Simulation summary

formula & system & theory & remark & result \\
\hline
amorphous In-Ga-Zn oxide (In:Ga:Zn = 5:1:6) & In atom (bonded to 5 O and 1 H; to 5 O without the defect; 1.90 Å from the defect) at interstitial H (charge -1; as H on metal; nearest metals In at 1.9 Å, In at 1.9 Å, In at 2.8 Å, Zn at 3.0 Å and Zn at 3.2 Å) & r²SCAN & such values missed their lab check, which had only other elements; a learned potential made the glass; usually not the lowest form at this charge; the sign means little, as η is near 1 & ¹¹⁵In quadrupolar coupling constant C_Q -94 MHz; asymmetry parameter of the nuclear quadrupole interaction 0.97 \\
amorphous In-Ga-Zn oxide (In:Ga:Zn = 5:1:3) & In atom (with a share of the trapped electrons; neighbours O at 2.10, 2.21, 2.27, 2.30 and 2.36 Å; nearest metal In at 2.75 Å; 2.64 Å from the defect) at interstitial H (charge -1; as a hydroxyl; nearest metals Zn at 2.6 Å, In at 2.6 Å, Zn at 3.0 Å, In at 3.0 Å and In at 3.2 Å) & r²SCAN & such values missed their lab check, which had only other elements; a learned potential made the glass; it may ionize in a larger cell; metals trap two of the electrons, and in HSE06 such forms are almost never as stable as charge +1; includes a lasting rearrangement of the glass & ¹¹⁵In quadrupolar coupling constant C_Q -254 MHz; asymmetry parameter of the nuclear quadrupole interaction 0.63 \\
amorphous InGaZnO4 & In atom (with a share of the trapped electrons; neighbours O at 2.14, 2.25, 2.26, 2.29 and 2.46 Å; nearest metal Zn at 2.69 Å; 1.94 Å from the defect) at an O vacancy (charge 0; the missing O was bonded to 1 In and 3 Zn; nearest metals Zn at 1.6 Å, Zn at 1.8 Å, In at 1.9 Å, Zn at 2.5 Å and Ga at 3.3 Å) & r²SCAN & such values missed their lab check, which had only other elements; a learned potential made the glass & ¹¹⁵In quadrupolar coupling constant C_Q -220 MHz; asymmetry parameter of the nuclear quadrupole interaction 0.63 \\
amorphous In-Zn oxide (In:Zn = 1:2) & In atom (with a share of the trapped electrons; neighbours O at 2.16, 2.16, 2.16 and 2.25 Å; nearest metal Zn at 2.87 Å; 1.77 Å from the defect) at an O vacancy (charge 0; the missing O was bonded to 2 In and 2 Zn; nearest metals Zn at 1.7 Å, In at 1.8 Å, In at 2.1 Å, Zn at 2.9 Å and Zn at 3.5 Å) & LAK on r2SCAN geometries & such values missed their lab check, which had only other elements; a learned potential made the glass; it may ionize in a larger cell & ¹¹⁵In quadrupolar coupling constant C_Q 163 MHz; asymmetry parameter of the nuclear quadrupole interaction 0.17 \\
amorphous mixed oxide of indium, gallium and zinc in the atomic proportions 3:1:1 & In atom (with a share of the trapped electrons; neighbours O at 2.19, 2.20, 2.23 and 2.24 Å; nearest metal In at 2.99 Å; 1.92 Å from the defect) at an O vacancy holding one H (charge -1; as H on metal; the missing O was bonded to 3 In; nearest metals In at 1.8 Å, In at 1.9 Å, In at 2.1 Å, Ga at 3.5 Å and In at 3.7 Å) & HSE06 on r2SCAN geometries & such values missed their lab check, which had only other elements; a learned potential made the glass; it may ionize in a larger cell; metals trap two of the electrons, and in HSE06 such forms are almost never as stable as charge +1 & ¹¹⁵In quadrupolar coupling constant C_Q 343 MHz; asymmetry parameter of the nuclear quadrupole interaction 0.71 \\
amorphous oxide of In and Zn in the atomic ratio 1:5 & In atom (bonded to 5 O at 2.10 to 2.35 Å), non-defective cell, melt-quench realization 1 & r²SCAN & such values missed their lab check, which had only other elements; a learned potential made the glass; the sign means little, as η is near 1 & ¹¹⁵In quadrupolar coupling constant C_Q 103 MHz; asymmetry parameter of the nuclear quadrupole interaction 0.99 \\
amorphous mixed oxide of indium, gallium and zinc in the atomic proportions 10:1:1 & In atom (bonded to 5 O; to 6 O without the defect; 2.28 Å from the defect) at an O vacancy (charge +2; the missing O was bonded to 3 In; nearest metals In at 2.3 Å, In at 2.3 Å, In at 2.5 Å, In at 3.1 Å and In at 3.2 Å) & HSE06 on r2SCAN geometries & such values missed their lab check, which had only other elements; a learned potential made the glass & ¹¹⁵In quadrupolar coupling constant C_Q 380 MHz \\
amorphous mixed oxide of indium, gallium and zinc in the atomic proportions 4:2:3 & In atom (bonded to 6 O at 2.08 to 2.29 Å), non-defective cell, melt-quench realization 5 & r2SCAN with semicore states & such values missed their lab check, which had only other elements; a learned potential made the glass & ¹¹⁵In quadrupolar coupling constant C_Q -273 MHz \\